Calculated properties

VZn2Ga (space group C2/m) | v2-sregTM | DOS within ~0.4 eV of EF: 0.358 states/eV per atom
orthorhombic Cd₂Zn₂STeSe₂ (space group Amm2) | hybrid DFT (HSE06) | theoretical band gap: 1.09 eV
orthorhombic ordered Hg₀.₅Mg₀.₅Se (space group Pmc2₁), biaxial ε∥ = +1.2%, (001) plane | hybrid DFT (HSE06) | lowest q = 0 optical phonon frequency ν_opt (minus sign if imaginary): 24.25 cm^-1
orthorhombic Cd₂SnO₄ (space group Pbam), under +3.6% shear between [001] and [010] | PBEsol+D3 | theoretical direct band gap: 0.437 eV
tetragonal Al₃PAs₂ (space group I4̄m2), biaxial ε∥ = -0.8%, (110) plane | DFT-LDA | elastic strain energy: 1.048 meV/atom | mean biaxial stress (tension positive): -0.967 GPa
RbBaAs (space group F-43m), on the lattice of RbBaP | MGGAC | theoretical band gap: 1.59 eV
tetragonal ordered In₀.₄Al₀.₆N (space group I4̄m2) | DFT (r2SCAN) (remark: without LO-TO splitting) | highest phonon wavenumber at q = 0 (without LO–TO splitting): 777 cm^-1
antiperovskite Sr3SnO (space group Pm-3m), +1.6% uniaxial strain along [001] | DFT (PBEsol) (remark: without LO-TO splitting) | highest phonon wavenumber at q = 0 (without LO–TO splitting): 252 cm^-1
hexagonal Cd₂LaZn₃ (space group P6/mmm) | r²SCAN-L | DOS within ~0.2 eV of EF: 0.418 states/eV per atom
orthorhombic KAuO₂ (space group Cmcm) | DD-r²SCANH | theoretical band gap: 4.38 eV
monoclinic K₂NaInI₄ (space group P2/m), ε_[010] = +0.75%, uniaxial | hybrid DFT (HSE06) | theoretical direct band gap: 3.573 eV
monoclinic ZnBi₂F₈ (space group C2/m) | DFT (r2SCAN) | volume: 14.4 A^3/atom